Calculated properties

Calculations on CaY2RhO6 (P21/c) with r²SCAN yield a magnetic moment of 0.10 μB/atom.